Simulation summary

Within r²SCAN ΔSCF on r²SCAN+rVV10 geometries, a C atom (in C6H14N; bonded to H, N and 2 C; C-N 1.50 Å, C-C 1.53 to 1.54 Å) of the adsorbed product of the step SiH3(NiPr2) → SiH3* + NiPr2* on W(110), with half a layer of O in threefold hollows (2×1) (coverage 0.88 per nm²) (remark: its lab check passed, but had no case like this; the product may have lower forms) is found to have a C 1s core-level binding energy (CLBE, Fermi-level reference, aligned to one measured peak) of 285.14 eV.
a pseudomorphic Cu monolayer on Pt(111) was studied in DFT-PBEsol (remark: the added element's arrangement is assumed), where its work function equals 4.73 eV.
The band of the Si-O stretch of OH bonded to Si (mixed with the bend of OH bonded to Si; motion of the slab's own bonds; 5 modes per cell) at the reacting site before the step O-SiMe3* + SiCl4 → O-SiCl3* + SiMe3Cl (earlier: SiMe3(NMe2) binds at O-H and loses NMe2 as HNMe2) on α-cristobalite SiO2(101) with a single-silanol density of 4.9 nm⁻² (1.6 nm² cell) was studied in DFT-PBEsol, where its average interatomic distance in the bonds that stretch equals 1.640 Å.
Within PBEsol ΔSCF on r²SCAN+rVV10 geometries, a surface Si atom (bonded to 2 Si and 4 Ti, and to Si of the adsorbate; 0.1 Å above the adsorbate-free surface's top heavy atom; one of 2 alike) beside intact adsorbed SiH2 on bare, unpassivated (001) surface of the C54 polymorph of TiSi2 (coverage 0.64 per nm²) (remark: its lab check passed, but had no case like this; the thin slab distorts; the surface is metastable, as it has a lower form) is found to have a Si 2p3/2 core-level binding energy (CLBE, Fermi-level reference, aligned to one measured peak) of 99.37 eV and a Si 2p3/2 binding energy shift relative to the substrate peak of 0.21 eV.